Compound, Symmetry, Functional, Result
Cd6S5Se, C2/m, BEEF-vdW, energy of formation -0.56 eV per atom
BiNa2Te4Y, "P2/m, No. 10", vdW-DF-C09, volume 31.6 Å³ per atom